Pt3TeS5 in Cm, no. 8
functional: r²SCAN+D3(BJ)
min. Pt–1NN distance: 2.363 Å
distance from platinum to the furthest atom in its first coordination sphere: 2.636 Å